Computed values

Q: What does r²SCAN + T-matrix and Boltzmann transport give for H substituting for N in β-silicon nitride (N site at Wyckoff position 2c (3-fold axis), charge state 0, relaxed geometry with off-site H, defect density 1e20 cm⁻³) (remark: this method missed its lab check; this method makes the pure crystal's conductivity far too high; rough, as an atom is too loosely held to be harmonic)?
A: The lattice thermal conductivity perpendicular to the c axis at room temperature is 55.2 W/m·K and the c-axis lattice thermal conductivity κ_L at room temperature is 117 W/m·K.